amorphous InGaZnO4, H atom (neighbours In at 1.89 Å (which has 5 O), In at 2.01 Å (4 O); nearest O at 2.58 and 2.60 Å) at an O vacancy holding two H (charge 0; as two H on metals; the missing O was bonded to 3 In and 1 Zn; nearest metals Zn at 1.9 Å, In at 2.2 Å, In at 2.2 Å, In at 2.3 Å and Zn at 3.0 Å) / HSE06 on r²SCAN geometries (remark: such values missed their lab check, which had only other elements; a learned potential made the glass) / nuclear quadrupole coupling constant C_Q of ²H: 0.055 MHz / EFG asymmetry parameter η: 0.18